At the r²SCAN level, wurtzite GaN with Zn on 16.7% of the cation sites and Ti on 16.7% of the cation sites ((0001) film at 0% biaxial strain, one quasi-random Ga32Zn8Ti8N48 cell, single domain) (remark: not checked against measurements) shows an elastic modulus C11 of 312 GPa, an elastic modulus C12 of 134 GPa, an elastic modulus C13 of 110 GPa, an elastic modulus C33 of 318 GPa and an elastic modulus C44 of 80 GPa.
According to RPBE + transition-state theory with r²SCAN vibrations, the Si vacancy on the Si/Ti-terminated (001) surface of FeB-type TiSi (unreconstructed surface, lowest-energy termination) (remark: the same calculation in r2SCAN missed its lab check on pure metals' adatoms; uses lower magnetic states in which it wasn't relaxed; this ideal face wouldn't be stable in equilibrium) has a log10 of the defect diffusion coefficient in cm²/s at 300 °C perpendicular to [010] of -21.0, a log₁₀ δD (surface mass transport, cm³/s, 100 °C, across [010], stoichiometric) of -58.2, a log₁₀ δD (surface mass transport, cm³/s, 300 °C, across [010], stoichiometric) of -40.3 and a log₁₀ δD (surface mass transport, cm³/s, 400 °C, across [010], stoichiometric) of -35.4.
At the RPBE ΔSCF on r²SCAN+rVV10 geometries level, a surface Co atom (bonded to 7 Si, and to W of the adsorbate; 0.2 Å below the adsorbate-free surface's top heavy atom) beside reacted WF6 (split into F5W (on Co and Si) and F (on Si)) on clean CoSi$_2$(111) with the surface stacking sequence Si/Co/Si (surface coverage 0.91 nm⁻²) (remark: its lab check passed, but had no case like this; other products may be lower) shows a binding energy offset of the cobalt 2p3/2 photoemission peak from the substrate's own peak of 0.69 eV.
According to ωB97X-D3(BJ), gaseous Hf(OSiH2OSiH2CH3)(MeCp)2(CH3) has a μ$_{tot}$ of 2.69 D.